First-principles data

- W2N [P42/mnm], on the lattice of Ti2N: GGA-PBE N(E) within ~0.2 eV of E_F 0.567 states/eV per atom